Computed values

Q: What does rev-vdW-DF2 give for PH3/Rh(111), clean surface (non-dissociative adsorption, θ = 1.01 nm⁻²) (remark: at best metastable, as a reacted form is lower in r2SCAN+rVV10)?
A: The shortest bond from adsorbate P to surface Rh is 2.22 Å.